Simulation summary

Task: estimate the HSE06 with spin–orbit coupling result for electrons in the conduction band of orthorhombic inverse perovskite Sr₃SiO.
Answer: maximum PF/τ at 300 K 4.3 ×10¹⁰ W/(m K² s), maximum PF/τ at 600 K 13 ×10¹⁰ W/(m K² s) and maximum PF/τ at 900 K 22 ×10¹⁰ W/(m K² s)

Task: estimate the r2SCAN meta-GGA result for Ti₂Bi (No. 139).
Answer: enthalpy of formation -0.25 eV atom⁻¹

Q: What does r2SCAN+rVV10 give for AlGeSe3 (P-31m) (at 300 K)?
A: The a-axis lattice thermal conductivity of a single 100 nm grain is 5.2 W/mK, the lattice thermal conductivity along the b axis within a single 100 nm grain is 5.2 W/mK and the intragrain lattice thermal conductivity along c for a grain size of 100 nm is 0.73 W/mK.

Task: estimate the r2SCAN meta-GGA result for CaCu₄P₂ (No. 136).
Answer: one-dimensional rms displacement of Ca atoms at 298 K 0.078 Å, one-dimensional rms displacement of Cu atoms at 298 K 0.091 Å and one-dimensional rms displacement of P atoms at 298 K 0.076 Å